{"compound": "a free-standing (101) film of 8 cation layers cut from tetragonal (P42/nmc) HfO2", "system": "indexed on a 3.6 × 3.6 × 5.2 Å cell, with 4 × (O replaced by 2 F) on each face per 45 Å² cell", "method": "r2SCAN+rVV10", "remark": "not checked against measurements; it may have no barrier to the lower form; only metastable", "interlayer separation Δz between cation planes 7 and 8 (plane 1 on the higher-vacuum-level side) [Å]": 3.188}